DFT results

amorphous HfO<sub>2</sub> surface bearing 6.7 OH groups per nm², tetrakis(dimethylamido)hafnium adsorbed on a full inhibitor layer of pyrrole (bound by pyrrole + OH* → C4H4N* + H2O; 3.3 per nm²), in-plane cell area 1.19 nm²; transition-state theory on optB88-vdW//r2SCAN+rVV10 (remark: not checked against measurements; one patch of a glass that a learned potential made; with estimated vibrations); Arrhenius activation energy of molecular desorption at 250 °C 1.14 eV; log10 of the first-order rate constant for molecular desorption in s⁻¹ at 150 °C 5.5; log10 of the first-order rate constant for molecular desorption in s⁻¹ at 250 °C 8.1; log10 of the first-order rate constant for molecular desorption in s⁻¹ at 350 °C 9.9